Task: estimate the transition-state theory on r2SCAN+rVV10 result for the reaction Ru(dmpd)2 → C14H21Ru* + H* (by C-H scission; Ru(dmpd)2 = bis(2,4-dimethylpentadienyl)ruthenium) at a full inhibitor layer of aniline (bound by aniline → C6H6N* + ½ H2; 1.9 per nm²), less one molecule per cell, on bare Ru(0001) (1.57 nm² cell, gas at 10 Pa) (remark: not checked against measurements; with estimated vibrations).
Answer: log10 of the net rate per site in s⁻¹, ignoring competing reactions (150 °C) 4.2, log10 of the net rate per site in s⁻¹, ignoring competing reactions (250 °C) 4.1 and log10 of the net rate per site in s⁻¹, ignoring competing reactions (350 °C) 4.1

Task: estimate the ωB97M-V//r2SCAN+rVV10 result for the reaction N-H* + SiH2(NEt2)2 → N-SiH(NEt2)2* + H2 (SiH2(NEt2)2 = bis(diethylamino)silane) on amorphous Si3N4 with 4.3 NH2 and 4.3 NH per nm² (2.33 nm² cell) (remark: not checked against measurements; its edge-sharing tetrahedra may be unusually reactive; one patch of a glass that a learned potential made; the slab has a lower form).
Answer: reaction energy (from the separated reactants to the adsorbed products) -1.07 eV, reaction energy (from the separated reactants to the separated products) -0.95 eV, reaction energy (from the separated reactants to the separated products, with the surface annealed) -1.50 eV and desorption energy of the gaseous product 0.12 eV

Task: estimate the ωB97M-V//ωB97X-D3(BJ) result for the dissociation of gaseous MoBr$_{2}$(CO)$_{3}$⁻ into MoBr$_{2}$(CO)$_{2}$⁻ and CO (remark: not checked against measurements).
Answer: dissociation energy at 0 K 1.18 eV

Q: What does transition-state theory on HSE06-D3(BJ)//r2SCAN+rVV10 give for the reaction O-[C6H15Si]* + HfCp(NMe2)3 → O-Hf(C5H5)(NMe2)2* + [C6H15Si]NMe2 (HfCp(NMe2)3 = (cyclopentadienyl)tris(dimethylamido)hafnium) at a full inhibitor layer of butyl(dimethylamino)dimethylsilane (bound by SiMe2(nBu)(NMe2) + H* → SiC6H15* + C2H7N; 2.1 per nm²), less one molecule per cell, on amorphous SiO$_{2}$ surface bearing 4.1 OH groups per nm² (10 Pa gas pressure, 1.45 nm² cell) (remark: not checked against measurements; from a constrained structure, not a true saddle; one patch of a glass that a learned potential made; the slab has a lower form; with estimated vibrations)?
A: The log10 of the rate constant of the reaction from the adsorbed state in s⁻¹ (250 °C) is -7.6.

Q: What does DFT-r2SCAN give for a W-for-C substitution in 4H-silicon carbide in P6$_{3}$mc (at the 2b Wyckoff position with 4 Si nearest neighbours, average distance 1.88 Å) (remark: the spin is unsure)?
A: The local moment on the W atom (charge +1, in its PAW sphere) is 0.65 μB and the local moment on the W atom (charge -1, in its PAW sphere) is 0.07 μB.

Task: estimate the ωB97M-V//ωB97X-D3(BJ) result for an intermediate minimum on the potential energy surface for the gas-phase ligand exchange TiF$_{4}$ + Al(CH$_{3}$)$_{3}$ → Ti(CH$_{3}$)F$_{3}$ + Al(CH$_{3}$)$_{2}$F (on the singlet surface, new bonds made with the old ones still present) (remark: not checked against measurements).
Answer: enthalpy at 298 K relative to the separated reactants -61.6 kJ/mol

Q: What does DFT-HSE06 give for a Cu-for-Zn substitution in wurtzite zinc oxide in P6$_{3}$mc (charge +1, spin 1, about C1 symmetry, nucleus: Zn with 4 O at 1.95 to 2.04 Å, 3.21 Å from the atom with the most spin) (remark: the isotropic part lacks core polarization)?
A: The principal ⁶⁷Zn hyperfine value (smallest in size) is -2.39 MHz, the principal ⁶⁷Zn hyperfine value (middle in size) is -3.46 MHz and the principal ⁶⁷Zn hyperfine value (largest in size) is -4.47 MHz.

Q: What does DLPNO-CCSD(T)/CBS//B3LYP-D4 plus ωB97M-V/SMD solvation give for the aqueous cleavage of the Si-Cl bond of Si(OH)3-Cl by water (helped by HF) (3 further explicit waters, etchant at 1 mol/L, an alternative to the lowest path found, associative path) (remark: this method missed its lab check)?
A: The Gibbs energy barrier at 25 °C (largest rise from the reactants or any minimum reached first) is 60.8 kJ/mol.

Task: estimate the a collision-limit estimate on PBE0-D3(BJ) result for the gas-phase reaction [YBr3]2 → 2 YBr3 (remark: not checked against measurements).
Answer: log10 of an upper bound on the high-pressure rate constant in s⁻¹ (200 °C) -3.4, log10 of an upper bound on the high-pressure rate constant in s⁻¹ (300 °C) 0.5 and log10 of an upper bound on the high-pressure rate constant in s⁻¹ (400 °C) 3.3

Q: What does HSE06 ΔSCF on r2SCAN+rVV10 geometries give for a surface Hf atom (bonded to 6 O, and to O of the adsorbate; 1.8 Å below the adsorbate-free surface's top heavy atom) beside intact adsorbed MeOH on hydroxylated m-HfO$_{2}$(-111) with terminal and bridging OH coverages of 2.3 and 2.3 nm⁻² (coverage 0.76 × 10¹⁴ cm⁻²) (remark: its lab check passed, but had no case like this; its calibration, in a metal, may not carry over; less sure for a transition metal in a compound)?
A: The core-level Hf 4f7/2 binding energy (from the vacuum level of the adsorbate-free surface, calibrated to one measured line) is 21.50 eV.

Task: estimate the DFT-r2SCAN result for Cl interstitial at the 30° Shockley partial dislocation in silicon in Fd-3m (Burgers vector 1/6⟨112⟩, line along ⟨110⟩, glide plane (111), core structure: glide set, with its core atoms paired along the line, one defect per 15.4 Å of line) (remark: this method missed its lab check).
Answer: binding energy to the dislocation (positive if they attract, Fermi level 0.14 eV above the valence band) 1.71 eV and binding energy to the dislocation (positive if they attract, Fermi level 0.73 eV above the valence band) 2.89 eV

Task: estimate the r2SCAN+rVV10 result for a free-standing Hf$_{0.5}$Zr$_{0.5}$O$_{2}$ slab (parent phase: monoclinic P21/c, orientation: (011), cation layers: 8) (clean (2×1) slab, Hf planes alternating with Zr planes) (remark: not checked against measurements; the k-mesh can miss a band edge).
Answer: ionisation energy (mean of both faces) 6.29 eV, electron affinity (mean of both faces) 2.09 eV and calculated band gap (counting any surface states) 4.21 eV

Task: estimate the transition-state theory on optB88-vdW//r2SCAN+rVV10 result for the reaction [C6H5N]H* + Mo(NMe2)4 → [C6H5N]Mo(NMe2)3* + HNMe2 (Mo(NMe2)4 = tetrakis(dimethylamido)molybdenum) at a full inhibitor layer of aniline (bound by aniline → C6H6N* + ½ H2; 2.6 per nm²), less one molecule per cell, on bare Mo(110) (1.54 nm² cell, gas at 10 Pa) (remark: not checked against measurements; an unconfirmed saddle; its electronic state is in doubt; with estimated vibrations).
Answer: log10 of the net rate per site in s⁻¹, ignoring competing reactions (150 °C) 3.9, log10 of the net rate per site in s⁻¹, ignoring competing reactions (250 °C) 2.3 and log10 of the net rate per site in s⁻¹, ignoring competing reactions (350 °C) 1.1

Task: estimate the DFT-r2SCAN result for an In atom (bonded to 5 O; 2.95 Å from the defect) at an O vacancy holding two H (charge +2; as one H on metal and a hydroxyl; the missing O was bonded to 4 In; nearest metals In at 2.0 Å, In at 2.3 Å, In at 2.4 Å, In at 2.7 Å and In at 3.6 Å) in a-In–Ga–Zn–O with cation ratio In:Ga:Zn = 2:1:1 (remark: not checked against measurements; a learned potential made the glass; without the cell's charged background, about 0.2 eV higher per unit of positive charge; with the core hole its sign may differ).
Answer: initial-state In 1s binding-energy shift (relative to its element's mean in the defect-free film) 0.14 eV and initial-state In 1s binding-energy shift (relative to the same atom without the defect) 0.17 eV

Task: estimate the r2SCAN on r2SCAN+rVV10 geometries result for reacted SiHMe3 (split into C2H7Si (on Al and O) and CH3 (on Al)) on bare α-Al$_{2}$O$_{3}$ (0001) substrate (coverage 0.73 × 10¹⁴ cm⁻²) (remark: other products may be lower).
Answer: shift of the vacuum level by the adsorbate (relative to the adsorbate-free surface) -0.10 eV

Q: What does DFT-r2SCAN give for a Ga atom (bonded to 4 O at 1.80 to 1.86 Å) in non-crystalline In-Ga oxide of metal composition In:Ga = 1:1 (defect-free, melt-quenched sample 1) (remark: such values missed their lab check; a learned potential made the glass)?
A: The quadrupole coupling C_Q of ⁷¹Ga is -21.3 MHz and the field-gradient asymmetry η is 0.53.

Q: What does DFT (LDA) give for wurtzite Zn$_{0.67}$Mg$_{0.33}$O doped with In (8.33% of cation sites), charge-compensated by cation vacancies (4.17% of cation sites) (relaxed lattice parameters and positions (zero stress), one Zn$_{26}$Mg$_{16}$In$_{4}$O$_{48}$ SQS, no configurational averaging) (remark: not checked against measurements)?
A: The lattice constant a is 3.292 Å and the lattice constant c is 4.914 Å.

Task: estimate the r2SCAN ΔSCF on r2SCAN+rVV10 geometries result for a surface Ga atom (bonded to 4 O, and to F of the adsorbate; 1.1 Å below the adsorbate-free surface's top heavy atom) beside the adsorbed product of the step O-H* + WF6 → O-WF5* + HF on amorphous InGaZnO$_{4}$ bearing 6.9 OH groups per square nanometer (coverage 0.86 × 10¹⁴ cm⁻²) (remark: its lab check passed, but had no case like this; one small patch, and a learned potential made the glass; the surface is metastable, as it has a lower form; the product may have lower forms).
Answer: core-level Ga 2p3/2 binding-energy shift (relative to the substrate's own line) 0.74 eV, initial-state part of the Ga 2p3/2 shift (relative to the substrate's own line) 0.20 eV and final-state (screening) part of the Ga 2p3/2 shift (relative to the substrate's own line) 0.54 eV

Task: estimate the scalar-relativistic r2SCAN result for the isolated neutral P–Ca diatomic system (lowest-energy spin-unrestricted solution found).
Answer: expectation value of S² (1 Å apart) 0.75, expectation value of S² (1.1 Å apart) 0.75, expectation value of S² (1.2 Å apart) 0.75, expectation value of S² (1.3 Å apart) 0.75, expectation value of S² (1.4 Å apart) 0.75 and expectation value of S² (1.5 Å apart) 0.75

Q: What does rev-vdW-DF2//r2SCAN+rVV10 give for the reaction Mo(CO)6 → Mo(CO)5* + CO on hydroxylated monoclinic ZrO2(-111), with 4.5 bridging OH per nm² (1.33 nm² cell) (remark: not checked against measurements)?
A: The reaction energy (from the separated reactants to the adsorbed products) is -0.03 eV, the reaction energy (from the separated reactants to the separated products) is 0.14 eV and the desorption energy of the gaseous product is 0.17 eV.

Q: What does DFT-r2SCAN give for O vacancy with 2 added H atoms near the amorphous Al$_{2}$O$_{3}$/amorphous InGaZnO$_{4}$ interface (5.1 Å into the a-Al$_{2}$O$_{3}$ from interface 2) (remark: one site in one model; includes a wider rearrangement of the stack; a lower structure may be missing; the passivant doesn't stay bonded at the defect; an unsure charge correction; not checked against measurements)?
A: The passivation reaction energy (negative if exothermic) exchanging atoms with H2 molecules (Fermi level at mid-gap of amorphous InGaZnO4) is -2.55 eV.

Task: estimate the DFT-HSE06 result for a F interstitial defect next to a Ge vacancy defect in zinc-blende Si$_{0.5}$Ge$_{0.5}$ in F-43m (an ordered alloy, charge -2, spin 1/2, about Cs symmetry, nucleus: F with 1 Si at 1.62 Å, part of the defect, 2.77 Å from the atom with the most spin) (remark: rough, as it's sensitive to the k-mesh; in a test radical the isotropic part was over 25% off the all-electron value).
Answer: principal ¹⁹F hyperfine value (smallest in size) -10.1 MHz, principal ¹⁹F hyperfine value (middle in size) -19.0 MHz, principal ¹⁹F hyperfine value (largest in size) 26.5 MHz and core-polarization part of the isotropic ¹⁹F hyperfine coupling -12.5 MHz

Task: estimate the RPBE//rev-vdW-DF2 result for the reaction Ni(dmap)2(g) + Si2H6(g) → NiSi2(s) + 2 CH3N(CH3)CH2C(CH3)O(g) + 4 H2(g) (dmap: 1-dimethylamino-2-propoxide) (remark: this method missed its lab check, putting depositions too far uphill).
Answer: electronic reaction energy -0.91 eV, reaction free energy with each gas at 1 bar (200 °C) -4.14 eV, reaction free energy with each gas at 1 bar (300 °C) -4.72 eV and reaction free energy with each gas at 1 bar (400 °C) -5.31 eV

Task: estimate the r2SCAN-D4//ωB97X-D3(BJ) result for gaseous HfS2 (name: hafnium disulfide) (remark: not checked against measurements).
Answer: vertical ionization energy 8.35 eV, adiabatic ionization energy 8.06 eV, vertical electron affinity 2.42 eV, adiabatic electron affinity 2.46 eV and anion vertical detachment energy 2.65 eV

Q: What does harmonic transition-state theory on optB88-vdW//rev-vdW-DF2 give for the reaction star-C4* → CCC* + C* on Al-terminated θ-CuAl2(001) (star-C4: three bare carbon atoms around a fourth) (remark: the same calculation in rev-vdW-DF2 missed its lab check on barriers; the surface itself rearranges)?
A: The log10 of the forward rate constant in s⁻¹ (200 °C) is 7.4, the log10 of the forward rate constant in s⁻¹ (300 °C) is 8.4, the log10 of the forward rate constant in s⁻¹ (400 °C) is 9.1 and the log10 of the backward rate constant in s⁻¹ (300 °C, per site at unit coverages) is -1.3.

Task: estimate the DFT-HSE06 result for O vacancy with added H near the amorphous SiO$_{2}$/amorphous InGaZnO$_{4}$ interface (model 2) (3.4 Å into the a-InGaZnO$_{4}$ from interface 2) (remark: one site in one model; the passivant doesn't stay bonded at the defect; its depth differs with its charge).
Answer: net spin moment (charge state +3) 0.00 μB, length of the H atom's shortest bond, to O (charge state +3) 0.967 Å and intrinsic atomic orbital (IAO) charge of the H atom (charge state +3) 0.40 e

Task: estimate the PBEsol+SOC + Landauer transport result for the symmetric tilt grain boundary (307)[010] of C11b-type WSi$_{2}$ (remark: the same calculation in r2SCAN missed its lab check on pure metals' clean boundaries; sensitive to the cell, as the crystal has few channels).
Answer: specific resistance 7.52 fΩ m², mean electron reflection probability 55.3 % and Landauer conductance per area 0.07349 ×10¹⁵ S/m²

Task: estimate the transition-state theory on r2SCAN+rVV10 result for Ir/TiC(100) (single adatom, bare surface) (remark: this method missed its lab check on barriers).
Answer: rate per path of hopping in the easiest direction (25 °C) 2.4e+06 s⁻¹, rate per path of hopping in the easiest direction (100 °C) 4.1e+07 s⁻¹, rate per path of hopping in the easiest direction (250 °C) 1e+09 s⁻¹ and rate per path of hopping in the easiest direction (400 °C) 6.3e+09 s⁻¹

Q: What does optB88-vdW//r2SCAN+rVV10 give for the reaction NMe3 → C3H8N* + H* (by C-H scission; NMe3 = trimethylamine) on clean W(110) (in-plane cell area 1.13 nm²) (remark: r2SCAN+rVV10 missed its lab check on barriers)?
A: The activation barrier (from the adsorbed state) is 0.66 eV and the transition-state energy (relative to the separated reactants) is -0.60 eV.

Q: What does ωB97M-V/SMD//B3LYP-D4 give for the transition state in the aqueous cleavage of the Si-O bond of Si(CH3)2(OSi(CH3)3)-OSi(CH3)3 by acid hydrolysis with H3O⁺ (3 further explicit waters, etchant at 1 mol/L, direct path with no adduct; at this point: Si-O forms, Si-O breaks and H transfer) (remark: the vibrations don't confirm a saddle)?
A: The Si-O Wiberg bond order (bond to the leaving group) is 0.11, the intrinsic atomic orbital charge on the central Si is 1.66 e, the intrinsic atomic orbital charge on the leaving O is -0.87 e and the Si-O Wiberg bond order (forming bond) is 0.50.

Q: What does ωB97M-V//ωB97X-D3(BJ) give for gaseous GeCl2(NMe2)⁺ (cation of: dichloro(dimethylamido)germanium)?
A: The ground-state spin multiplicity is 1.

Q: What does DFT-PBEsol give for Cl randomly substituted for N in zirconium nitride in Fm-3m (c = 5.8/100 per lattice site, or 12% relative to N sites only)?
A: The shortest distance from Cl to the nearest Cl is 2.88 Å, the shortest distance from Cl to the nearest N is 2.99 Å, the shortest distance from Cl to the nearest Zr is 2.39 Å, the shortest distance from N to the nearest N is 3.08 Å, the shortest distance from N to the nearest Zr is 2.08 Å and the shortest distance from Zr to the nearest Zr is 2.79 Å.